Computed values

We ran DFT (PBEsol) on triclinic SrAuF5 (space group No. 2) and found that its bulk modulus is 21 GPa. When trigonal SnGeSiO6 (space group No. 149) is calculated with DFT (PBEsol), the bulk modulus is 229 GPa.